m-O2Zr was studied in DFT-LDA (remark: doubtful: it includes the strain energy of another functional's geometry), where its energy of formation equals -3.88 eV/atom. In experiments on it, the formation enthalpy is -1100.6 kJ/mol (monoclinic, 298 K).

The (11-20) facet of ordered Ga0.75Al0.25P0.5As0.5 [R3m] (5.9 Å thin film) was studied in GGA-PBEsol, where its ionization energy equals 5.29 eV.

Within RPBE, the (11-20) facet of 6R-CaSi2 (5.8 Å thin film) is found to have a work function of 3.26 eV.

zinc-blende GaP [F-43m] was studied in GGA-PBEsol, where its lattice constant a equals 5.437 Å, its density equals 4.160 g/cm³, its mean distance to the nearest neighbour equals 2.354 Å and its mean distance from Ga to its 4 nearest neighbours equals 2.354 Å. Measurements on it find a = 5.451 Å (zincblende, 298 K) and a density of 4.138 g/cm³ (cubic, 300 K).